| Formula | Symmetry | System | Method | Remark | Electron effective mass [m₀] |
|---|---|---|---|---|---|
| orthorhombic Li12As2BiP | #44 | - | PBEsol | doubtful: the gap is so narrow that the bands may be inverted | 0.28 |
| tetragonal Na2InGaSe4 | #82 | - | r2SCAN+D3(BJ)-ATM+SOC | - | 0.25 |
| KPbF2Br | Cmcm | - | optB86b-vdW | - | 0.93 |
| hexagonal MoTe2 | #187 | atomically thin sheet, 3L | HISS+SOC | - | 0.38 |
| tetragonal K2Na2OBr2 | #139 | - | rSCAN | - | 0.39 |
| MgGaAlSe2Te2 | C2 | - | LDA | doubtful | 0.25 |
| BaBiSbB2O7 | R3 | - | vdW-DF3-opt1 | - | 0.62 |
| monoclinic Ge2SnF8 | #12 | atomically thin sheet, 3L | rVV10 | - | 0.98 |
| hexagonal FrLuS2 | #194 | - | r2SCAN+SOC | - | 0.45 |
| rhombohedral Ga2AlB2As5 | #160 | - | HSEsol | - | 0.23 |
| tetragonal CdZn2SeTe2 | #119 | - | PBEsol | - | 0.07 |
| orthorhombic BaMgS2 | #62 | - | PBEsol | - | 0.49 |
| orthorhombic CaMg2CdTeSe3 | #71 | - | r2SCAN | - | 0.31 |
| trigonal Sn2TeS6 | #162 | - | TM | - | 0.61 |
| monoclinic Cd4Sn2SeS7 | #6 | - | PBEsol | - | 0.20 |
| pyroxene SrCoGe2O6 | - | - | r2SCAN | - | 0.49 |
| rhombohedral ZrS2 | #166 | atomically thin sheet, 5L | N12 | - | 0.52 |
| GaIn4BP6 | Cm | - | r2SCAN | - | 0.43 |
| orthorhombic Mg4Mo3WN8 | #44 | - | r2SCAN | - | 0.61 |
| rutile HfO2 | - | - | r2SCAN+rVV10 | - | 0.76 |
| Cs3RbPd2H8 | P-4 | - | PBEsol | - | 1.19 |
| rhombohedral SnZrO3 | #148 | - | r2SCAN | doubtful | 0.96 |
| orthorhombic CdZn4S3Te2 | #44 | - | r2SCAN+D3(BJ) | - | 0.15 |
| orthorhombic Pb2CdSSe2 | #44 | - | PBEsol | doubtful: the gap is so narrow that the bands may be inverted | 0.17 |